Relaxed structures from a DFT study of the aqueous oxidation of the Ge-Ge bond of GeH(GeH3)2-GeH3 (a cluster model of germanium) by H2O2 with F⁻; 3 further explicit waters, its parts already together, one-step oxidation

They can include metastable forms and fragments. Learned potentials proposed many of the starting structures.

The reactants' complex (1 F, 4 Ge, 18 H and 5 O atoms, charge -1, singlet), relaxed in B3LYP-D4 in a continuum of water:
28
pbc="F F F"
Ge 2.15 -2.663 0.673
Ge 0.38 -0.993 0.799
Ge 0.794 0.55 2.639
Ge -1.797 -2.052 1.056
O -2.083 1.345 -2.891
O -2.29 0.302 -1.91
F 0.406 1.81 -2.734
O -2.091 1.829 0.312
O 0.32 2.895 -0.39
O 2.087 -0.187 -2.849
H 2.2 -3.495 1.973
H 1.92 -3.634 -0.506
H 3.529 -1.997 0.479
H 0.38 -0.191 -0.516
H 1.884 1.577 2.259
H 1.266 -0.21 3.896
H -0.487 1.331 3.006
H -1.787 -3.012 2.265
H -2.899 -0.998 1.298
H -2.177 -2.868 -0.198
H -1.083 1.5 -2.854
H -2.274 0.811 -1.052
H -1.196 2.225 0.143
H -1.972 1.26 1.088
H 0.415 2.473 -1.293
H 1.039 2.525 0.143
H 1.927 -0.699 -2.042
H 1.438 0.566 -2.794

The products' complex (1 F, 4 Ge, 18 H and 5 O atoms, charge -1, singlet), relaxed in B3LYP-D4 in a continuum of water:
28
pbc="F F F"
Ge 2.391 1.415 0.702
Ge 2 -0.733 -0.383
Ge 2.28 -0.729 -2.809
Ge -0.573 -2.719 -0.411
O -3.385 -0.399 1.34
O 0.225 -1.116 -0.059
F -2.973 1.912 0.135
O -1.192 2.51 1.893
O -0.716 -0.203 2.363
O -1.174 0.884 -1.491
H 3.837 1.864 0.41
H 2.195 1.317 2.227
H 1.423 2.471 0.135
H 2.794 -1.886 0.278
H 3.778 -0.729 -3.176
H 1.618 -1.982 -3.418
H 1.622 0.524 -3.419
H -1.269 -3.131 0.894
H 0.539 -3.701 -0.817
H -1.572 -2.469 -1.55
H -3.304 0.467 0.861
H -0.723 0.196 -0.959
H -0.427 2.854 1.407
H -1.889 2.336 1.192
H -2.513 -0.479 1.781
H -0.805 0.772 2.245
H -0.325 -0.517 1.514
H -1.86 1.269 -0.886
